DFT (PBEsol) gives Rb₂ZnGeSe₄ in P4/nbm a heat of formation of -0.78 eV per atom.